When a neutral Ti interstitial in Ti3VC3 (Cmcm) (28-atom cell, from the pure elements) is calculated with r2SCAN+D3(BJ), the E_form is 2.38 eV. When Bi at the Te position (site 4 of 4) in HfSnS2Te2 (No. 156) (1 out of 12) is calculated with HISS, the density of states within about 0.4 eV of the Fermi energy is 0.216 states/eV per atom. We ran r2SCAN on S at the N position (site 2 of 2) in Ga7N2P2As3 (No. 1) (1 out of 4) (remark: doubtful) and found that its substitution energy is -1.04 eV. When the (101) surface of Hf4ZnGa (P4/mcc) (4.0 Å film) is calculated with rev-vdW-DF2 (remark: doubtful: it includes the strain energy of another functional's geometry), the specific surface energy is 1.97 J/m2. When Mg at the Cd position in CdHg2STe2 (No. 8) (1 out of 6) is calculated with r2SCAN+D3(BJ)+SOC (remark: doubtful: it includes the strain energy of another functional's geometry), the substitution energy is -1.34 eV. When HfRuSi (100) (No. 62) (12.7 Å thin film) is calculated with PET-OMAD-S (machine-learned potential), the specific surface energy is 2.62 J/m2. When YScRhPt (110) (No. 99) (7.0 Å thin film) is calculated with r2SCAN, the vacuum work function is 3.64 eV. We ran PBEsol on Li at the Mg position (4-fold site) in Mg3BN3 (No. 123) (1 out of 24) and found that its substitution energy is 1.50 eV. When a neutral Ir-on-Pt antisite (site 2 of 3) in IrPt3Ge4 (Pm) (32-atom cell, from the pure elements) is calculated with HSE06 (remark: doubtful: it includes the strain energy of another functional's geometry), the E_form is 0.10 eV. We ran HISS on In5Sn6 (110) (No. 12) (5.4 Å thin film) and found that its calculated bandgap is 0.00 eV. When CaGe3 (101) (No. 139) (12.6 Å thin film) is calculated with vdW-DF3-opt1, the vacuum work function is 4.31 eV. We ran LDA on Mg2ZnO3 (010) (No. 40) (4.0 Å thin film) (remark: doubtful: it includes the strain energy of another functional's geometry) and found that its specific surface energy is 1.00 J/m2. When Pb at the Ga position (5-fold site) in PuGa6 (No. 125) (1 out of 24) is calculated with r2SCAN (remark: not the ground state), the density of states within about 0.4 eV of the Fermi energy is 0.546 states/eV per atom, the spin polarisation in the vicinity of the Fermi level is 53.90 %, the net magnetic moment of the simulation cell (spin only) is 22.01 μ_B and the max. atomic spin moment m_s is 5.094 μ_B. We ran r2SCAN on Sr4Mg3Al (110) (No. 123) (8.6 Å thin film) and found that its specific surface energy is 0.56 J/m2. When Ni6AuAg3InSn (No. 156) is calculated with PBEsol, the V/N is 15.6 Å³ per atom. When W2N (No. 194) is calculated with r2SCAN, the cell length a is 2.851 angstrom and the c is 10.32 angstrom. We ran optPBE-vdW on MAX-phase Nb2GaC (11-20) (6.2 Å thin film) (remark: doubtful: it includes the strain energy of another functional's geometry) and found that its specific surface energy is 2.52 J/m2. When a neutral Te antisite on the Hg site in ordered HgS0.5Te0.5 (No. 122) (simulation box of 32 atoms) is calculated with PBEsol, the mean radial shift ⟨Δr⟩ of the defect's first neighbours (negative if inward) is -0.004 angstrom and the max. displacement of host atoms is 0.422 angstrom. We ran vdW-DF2 on a nanosheet of NbCr2Se6 (No. 12) (1-layer slab) and found that its calculated bandgap is 0.00 eV. We ran PBEsol on a neutral native Zr interstitial in ZrVSe4 (No. 4) (24-atom cell, μ_i = μ_i(pure element)) and found that its E_form is -1.75 eV. When Ti2Nb5Mo (100) (No. 139) (11.4 Å thin film) is calculated with rev-vdW-DF2 (remark: doubtful: it includes the strain energy of another functional's geometry), the specific surface energy is 2.32 J/m2. We ran TPSSh on Ir substituting for Rh in CuRhSnSe4 (Imma) (1 in 4) and found that its calculated largest E_g near the Fermi energy is 0.787 eV and its calculated gap between the highest occupied and lowest unoccupied levels is 0.787 eV. We ran BEEF-vdW on a neutral Zn antisite on the Nb site (site 2 of 5) in Nb14WZn (No. 123) (32-atom cell, μ_i = μ_i(pure element)) (remark: doubtful: it includes the strain energy of another functional's geometry) and found that its E_form is -0.06 eV. We ran vdW-DF3-opt1 on cubic Zr2C (001) (4.7 Å thin film) (remark: doubtful: it includes the strain energy of another functional's geometry) and found that its specific surface energy is 1.92 J/m2. We ran HSE06 on SrPbTa2O7 (No. 5) and found that its calculated bandgap is 4.17 eV. We ran r2SCAN+D3(BJ) on N substituting for C in Nb2CSe2 (P-3m1) (11.1% N) and found that its cell length a is 3.320 angstrom, its c is 9.013 angstrom and its volume change per atom is -0.019 %. When Au2InSn (100) (No. 59) (6.4 Å thin film) is calculated with r2SCAN+SOC, the calculated bandgap is 0.00 eV. When InGaAl6As6BiSb (No. 8) is calculated with r2SCAN, the mixing energy relative to In2Al6As6BiSb and Ga2Al6As6BiSb in the Cm structure is -0.697 meV/atom. We ran HSEsol on Ti4Mo (110) (No. 87) (10.1 Å thin film) and found that its vacuum work function is 3.49 eV. When Sr4Pt2Cd6AlGa7 (No. 121) is calculated with r2SCAN, the calculated bandgap is 0.00 eV. We ran HSE06 on a neutral H interstitial in Mg2Cd5ZnS8 (Cm) (32-atom cell) and found that its calculated largest E_g near the Fermi energy is 2.413 eV and its calculated gap between the highest occupied and lowest unoccupied levels is 0.000 eV. When the (001) surface of AgSbS2 (P2/c) (10.8 Å film) is calculated with HSE06, the average distance from each atom to its closest neighbor is 2.460 angstrom, the distance between the top and bottom atomic planes of the slab is 9.307 angstrom and the shortest interatomic contact is 2.385 angstrom.